Simulation summary

crystal  space group  theory  result
tetragonal Sn2ZnPdBa  P4/nmm  r2SCAN  volume-normalized absorption cross section of a small nanosphere in water (400–700 nm) 21 μm²/μm³; volume-normalized absorption cross section of a small nanosphere in water (700–1350 nm) 7.0 μm²/μm³
orthorhombic Pd8Ti2As  Immm  r2SCAN  reflectivity at 450 nm 57 %; reflectivity at 550 nm 59 %; reflectivity at 633 nm 57 %; reflectivity at 650 nm 58 %
triclinic Ta10Sr17S42  P1  r2SCAN+rVV10  calculated E_g (with SOC) 2.00 eV
monoclinic Ag8Mg3  C2/m  r2SCAN  density of electronic states at ε_F 0.28 per eV per atom
triclinic GaSe2  P1  r2SCAN+rVV10  hole effective mass at 3° from the a axis 0.71 m_0; m_h* (3° from c*) 1.8 m_0; hole mass m_h at 10° off the b-axis 4.7 m_0
Sr3AsP  P21/c  r2SCAN+rVV10  K_0 38 GPa
monoclinic ZrScSr2O6  C2/m  r2SCAN  average Bader volume of Sr 16.8 Å3; average Bader volume of Sc 8.1 Å3; average Bader volume of Zr 9.8 Å3; average Bader volume of O 14.5 Å3
BaNiAuSn2  P4/nmm  r2SCAN  mean net atomic charge of Ba from Bader analysis 1.25 e; mean net atomic charge of Ni from Bader analysis -0.55 e; mean net atomic charge of Au from Bader analysis -0.81 e; mean net atomic charge of Sn from Bader analysis 0.05 e